DFT results

LDA run on Sb2STeSe (space group P2/m) (remark: doubtful: it includes the strain energy of another functional's geometry) finished: mixing energy relative to Sb2STe2 and Sb2SSe2 in the R-3m structure = 2.276 meV/atom